Q: What does HSE give for CdSnN2 (space group Pna21)?
A: The calculated band gap E_g is 0.85 eV.

Task: estimate the r²SCAN+U result for AlCrV2O8 (space group C2/m, #12).
Answer: frequency of the lowest Γ-point optical mode 81 1/cm

Task: estimate the r²SCAN+U result for MgVSiO4 (space group P4122).
Answer: net magnetic moment μ 0.00 Bohr magnetons per atom

Task: estimate the G0W0 from r²SCAN result for In3Sn3Sb2 (space group P-4m2, #115) (start: r²SCAN).
Answer: G0W0 quasiparticle lifetime of electrons 2 eV above the Fermi level 14.3 fs, electron inelastic mean free path λ at 2 eV in the G0W0 approximation 8.0 nm, G0W0 quasiparticle lifetime of holes 2 eV below the Fermi level 5.4 fs, inelastic mean free path (IMFP) of 2 eV holes from G₀W₀ 2.4 nm and electron inelastic mean free path λ at 5 eV in the G0W0 approximation 2.2 nm

Q: What does HSE06, on the structure from r²SCAN give for Li2VHO2 (space group P-3m1, #164)?
A: The ε_inf is 4.20.

Q: What does r²SCAN+rVV10 give for magnesium antimonide (space group I-42d, #122)?
A: The D_calc is 3.60 g cm⁻³, the formation energy with respect to competing phases is 6 meV atom⁻¹ and the E_coh is 2.69 eV per atom.
As measured, Mg3Sb2 (α, P-3m1) has a density of 4.088 g/cm³.

Task: estimate the r²SCAN result for YFe2B2 (space group I4/mmm, #139).
Answer: D_calc 6.19 g cm⁻³, formation energy with respect to competing phases 48 meV atom⁻¹, E_coh 5.51 eV per atom and N(E_F) 0.33 per eV per atom

Task: estimate the r²SCAN result for ScHf4C6 (space group I4/mmm).
Answer: atomic volume 12.4 Å³/atom

Task: estimate the r²SCAN+D4 with the gap of HSE06, with independent particles result for Li4Au2Te3 (space group P-3m1, #164).
Answer: optical constant k of the film at 248 nm 1.42 and thin-film refractive index (n) at λ = 248 nm 2.91

Q: What does r²SCAN+DMFT at 600 K with no U on the anions, paramagnetic give for Ni10Ge2SbO16 (space group R-3m, #166) (double counting: following, bands: r2scan, kelvin: 600, wavelength: 5000)?
A: The lowest plasmon energy (DMFT, best-conducting or mean polarization) is 1.01 eV.

Task: estimate the r²SCAN+D4 result for SiOS(011) surface (space group P212121, #19).
Answer: surface energy γ 1.17 J/m^2

Q: What does r²SCAN give for LuHfN2 (space group I41/amd, #141)?
A: The D_calc is 12.92 g cm⁻³, the formation energy with respect to competing phases is 25 meV atom⁻¹, the E_coh is 7.07 eV per atom and the N(E_F) is 0.22 per eV per atom.

Q: What does Meep, on r²SCAN give for Hf3Ge (space group P42/n, #86)?
A: The ER of the wire-grid polarizer (WGP) at 365 nm is 26.3 dB and the wire-grid polarizer transmittance at 365 nm is 65 %.

Task: estimate the r²SCAN result for AcTaO4 (space group Pnma, #62).
Answer: D_calc 9.17 g cm⁻³ and E_coh 7.33 eV per atom

Task: estimate the r²SCAN result for Hf4Ta3Mo4Os (space group R3m, #160).
Answer: shear elastic modulus 75 GPa and Young's modulus (Y) 200 GPa

Q: What does r²SCAN give for Na4NbO4 (space group I4/mmm, #139)?
A: The net magnetic moment μ is 0.00 Bohr magnetons per atom.

Q: What does r²SCAN give for aluminum orthoborate(11-21) surface (space group P6322, #182)?
A: The surface energy γ is 1.15 J/m^2.

Q: What does r²SCAN+U give for Ni2MnO4 (space group Cmmm) (temperature: 300)?
A: The Γ_4ph/Γ_total of heat-carrying phonons at room temperature (r2SCAN+U, BTE) is 4.2 % and the MFP above which phonons contribute half of κ_L at room temperature from the Boltzmann transport equation with r²SCAN+U is 47.1 nm.

Q: What does r²SCAN+U give for Cr16O23 (space group C2, #5)?
A: The shear elastic modulus is 113 GPa and the Young's modulus (Y) is 289 GPa.

Q: What does r²SCAN give for Li2BeSiS4 (space group I-42m) (temperature: 300)?
A: The phonon thermal conductivity κ_ph in the direction where it is highest, from the Boltzmann equation with r2SCAN at room temperature is 33.76 W/mK, the average LTC at room temperature excluding isotope scattering, from r2SCAN Boltzmann transport calculations is 27.92 W/mK, the four-phonon contribution to the total scattering rate of heat-carrying phonons at room temperature (BTE, r2SCAN) is 7.5 %, the phonon mean free path at 50% cumulative lattice thermal conductivity at room temperature (BTE, r2SCAN) is 77.1 nm, the aa component of the lattice thermal conductivity tensor at room temperature (BTE with r2SCAN force constants) is 33.76 W/mK and the κ_L along b at room temperature (r2SCAN, phonon BTE) is 33.76 W/mK.

Q: What does r²SCAN+rVV10, from the optical spectrum give for NdTe (space group Fm-3m)?
A: The plasma frequency ω_p of the free electrons is 5.82 eV.

Task: estimate the r²SCAN+rVV10 result for CdGa2GeAs4(010) surface (space group Pmn21, #31).
Answer: surface energy γ 0.70 J/m^2

Task: estimate the r²SCAN result for PbTi2GeO6 (space group R3, #146).
Answer: net magnetic moment μ 0.00 Bohr magnetons per atom

Q: What does r²SCAN give for the (011) surface of BaPd4Sb4 (space group Cmcm)?
A: The surface energy γ is 0.45 J/m^2.